RbTaOCl4 [C2] / DFT-HSE06 / calculated band gap: 4.23 eV